Task: estimate the DFT-r2SCAN result for P substituting for W at the unstable stacking fault for 1/2[1-11] slip on (110) in W (Im-3m, No. 229) (remark: not checked against measurements).
Answer: ΔE_seg (site adjacent to the fault plane, nearest position, negative = segregation favored) -1.295 eV and Δγ per 1% of sites (dilute random solution estimate) -60.5 mJ/m²